Formula	Space group	Theory	Volume [Å³ per atom]
GaZrF7	Pnma	DFT-r2SCAN	12.2